First-principles data

| Compound | Space group | Case | Theory | Remark | Result | experiment |
|---|---|---|---|---|---|---|
| BaSrInGaO5 | Cm | - | r2SCAN | doubtful: it includes the strain energy of another functional's geometry | energy of mixing from Ba2InGaO5 and Sr2InGaO5 in the Ima2 structure 11.91 meV/atom | - |
| Cd2Hg2STe3 | R3m | - | HSEsol | - | theoretical band gap 0.00 eV | - |
| CuFe₂Zr₂ | C2/c, no. 15 | - | r²SCAN+rVV10 | - | volume 15.3 Å³/atom | - |
| PbLa₂SnO₆ | R3, no. 146 | - | PBEsol | doubtful | hole mass (harmonic mean over directions) 2.760 m_e | - |
| SrCaIrGaO6 | Cm | - | r2SCAN | - | density of states within about 0.4 eV of the Fermi level 0.321 states/eV per atom; spin polarisation near the Fermi level -80.84 %; largest spin moment on one atom 1.102 μB; energy of mixing from Sr2IrGaO6 and Ca2IrGaO6 in the C2/m structure 7.663 meV/atom | - |
| LaAuN | P4/nmm | neutral N vacancy, 24-atom cell | r2SCAN | - | mean outward shift of the defect site's first shell of neighbours 0.057 Å; largest shift of a host atom 0.265 Å | - |
| CoHfSi | P4/nmm, no. 129 | Si_Co⁰, 24-atom cell, from the pure elements | HSE06 | doubtful: it includes the strain energy of another functional's geometry | defect formation energy 0.78 eV | - |
| GaAl2P2Sb | Imm2 | Sn substituting for Sb, 1 in 5 | HSE06 | doubtful: it includes the strain energy of another functional's geometry | substitution energy 1.48 eV | - |
| BiIrTe | P2₁3, no. 198 | - | HSE06 | - | volume 23.1 Å³/atom | - |
| FeMn₃Si₄ | R3, no. 146 | V_Fe⁰, 32-atom cell | rSCAN | - | density of states within about 0.4 eV of the Fermi level 0.436 states/eV per atom; spin polarisation near the Fermi level -40.73 %; net spin moment of the cell 26.91 μB; largest spin moment on one atom 2.463 μB | - |
| Tl₂TeCl₄Br₂ | I4/m, no. 87 | - | PET-OMat-S (machine-learned potential) | - | highest zone-centre vibration of the computed cell 257.2 cm⁻¹ | - |
| Zr2WTiTe8 | C2/m | sheet, 1 layer | MS-B86bl | doubtful: it includes the strain energy of another functional's geometry | energy of formation -0.58 eV/atom | - |
| Ge₃Bi₂S₆ | R3m, no. 160 | - | r²SCAN+rVV10 | - | lattice constant a 3.810 Å; lattice constant c 60.34 Å | - |
| Zn₂Ag₂CaBa | C2/m, no. 12 | Mg_Ca, 1 in 4 | PBEsol | - | density of states within about 0.4 eV of the Fermi level 0.579 states/eV per atom | - |
| CuPt₆Hf | P4/mmm, no. 123 | Mn_Cu, 1 in 4 | r²SCAN+rVV10 | - | density of states within about 0.4 eV of the Fermi level 0.712 states/eV per atom; spin polarisation near the Fermi level 3.09 %; largest spin moment on one atom 4.207 μB | - |
| IrZr₃ | I4̄2m, no. 121 | (101) slab, 12.5 Å film | r2SCAN | - | surface energy 1.84 J/m2 | - |
| Ti3Sb | Pm-3n | - | WC | - | density of states within about 0.4 eV of the Fermi level 1.514 states/eV per atom | - |
| MoTa₃As₄P₄ | Cm, no. 8 | V_As⁰ (site 2 of 4), 36-atom cell | optB88-vdW | - | density of states within about 0.4 eV of the Fermi level 0.249 states/eV per atom | - |
| Ta₂O₅ | Cmmm, no. 65 | Fe_Ta, 1 in 8 | HSE06 | - | theoretical widest gap near the Fermi level 1.321 eV; theoretical gap between filled and empty levels 1.321 eV; net spin moment of the cell 3 μB; largest spin moment on one atom 2.380 μB | undoped Ta2O5 (phase not stated): band gap = 4.2 eV (300 K) |
| Pt8PdCu2 | C2/m | - | vdW-DF-cx | doubtful: it includes the strain energy of another functional's geometry | energy of formation -0.06 eV/atom | - |
| MnBaPF | P4/nmm, no. 129 | (100) slab, 7.9 Å film | PBEsol | - | net moment 0.46 μB/atom | - |
| YSc2Ti3Pt3 | Amm2 | - | r²SCAN+D3(BJ) | - | density of states within about 0.4 eV of the Fermi level 0.834 states/eV per atom; energy of mixing from ScTiPt and YTiPt in the P-62m structure 5.006 meV/atom | - |
| InZrSb₂ | Amm2, no. 38 | In_Zr⁰, 24-atom cell, from the pure elements | HSE06 | doubtful: it includes the strain energy of another functional's geometry | defect formation energy 2.63 eV | - |
| Al₆PAs₅ | P4̄m2, no. 115 | V_As⁰ (site 1 of 3), 48-atom cell | TASK | - | theoretical gap between filled and empty levels 0.000 eV | - |
| SrBaSO | I4̄m2, no. 119 | - | MACE-MPA-0+D3(BJ) (machine-learned potential) | - | volume 24.7 Å³/atom | - |
| B2 MnNi | - | - | PBEsol | - | density of states within about 0.4 eV of the Fermi level 0.801 states/eV per atom; spin polarisation near the Fermi level -41.11 %; largest spin moment on one atom 3.430 μB | - |
| FeBa₃Sb₂O₆ | P3̄m1, no. 164 | - | r2SCAN | not the ground state | energy of formation -2.04 eV/atom | - |
| Sn₂Pd₁₃ | P1̄, no. 2 | (010) slab, 11.9 Å film | HSE06 | - | density of states within about 0.2 eV of the Fermi level 0.605 states/eV per atom | - |
| Co₂Lu₂Y₂Mg₃ | P2/m, no. 10 | - | optB88-vdW | doubtful: it includes the strain energy of another functional's geometry | energy of formation -0.18 eV/atom | - |
| Cd3Al2GaAs3Se3 | Cm | - | LDA | - | mean electron mass 0.05 m_e | - |
| BiSnAu₂ | Pmmn, no. 59 | (100) slab, 8.8 Å film | r²SCAN+SOC | - | surface energy 0.62 J/m2 | - |
| Cd3HgSeTe3 | Cm | (010) surface, 9.1 Å film | HSE06 | - | ionization energy 5.80 eV | - |